Cd3Zn2S3Te2 (I-4m2) was studied in Hartree-Fock, where its calculated energy gap equals 7.3 eV.
Y2MnS4 (Fd-3m) was studied in PET-OMat-S (machine-learned potential), where its Voigt–Reuss–Hill shear modulus equals 24.32 GPa, its VRH-averaged elastic modulus E equals 64.81 GPa, its elastic modulus C11 equals 89.10 GPa, its elastic modulus C12 equals 52.31 GPa, its elastic modulus C44 equals 29.31 GPa and its Hill-averaged Poisson ratio equals 0.333.
VPd3 (Fmmm) (biaxially strained by +2% in the (001) plane) was studied in WC, where its magnetic moment per atom equals 0.0 μ_B/atom.
Within r²SCAN, In4Se3 (tetraindium triselenide) (Pnnm) is found to have a formation energy from the elements of -0.6 eV per atom.
Within HSE06, BaLaFeTaO6 (I-4) is found to have a magnetic moment per atom of 0.4 μ_B/atom.
P4Te3S3 (Cm) (on the lattice of As4Te3S3) was studied in HSE06+D3(BJ) (remark: doubtful: a control may not isolate what it is meant to, or may not be quite as described), where its calculated direct gap Eg,dir equals 1.109 eV.
Within PET-OMat-S (machine-learned potential), Ag7Si2 (P-3m1) is found to have a Voigt–Reuss–Hill shear modulus of 10.69 GPa, a VRH-averaged elastic modulus E of 30.80 GPa, an elastic modulus C11 of 118.3 GPa, an elastic modulus C12 of 86.44 GPa, an elastic modulus C13 of 58.78 GPa and an elastic modulus C33 of 138.2 GPa.
Within vdW-DF2, Co2CuIn2 (I4/mmm) (-1.2% uniaxial strain along [100]) is found to have a magnetic moment per atom of 0.6 μ_B/atom.
Within r²SCAN, corundum-type In2O3 (R-3c) (-4.5% uniaxial strain along [1-100], other dimensions held) (remark: doubtful) is found to have a hole effective mass mh* harmonically averaged over directions of 1.317 m_e.
Within PBEsol, Pb2Hf7O16 (R-3) is found to have an effective mass of electrons of 0.78 m_e.
SiH4 (monosilane) (C2/c) (at 4 GPa) was studied in HSE06+D3 (remark: doubtful: two programs disagree under rev-vdW-DF2), where its atomic volume equals 9 Å^3/atom.
Within HSE06, Cd2Sn4Se5Te (P3m1) (remark: doubtful) is found to have a calculated energy gap of 0.3 eV.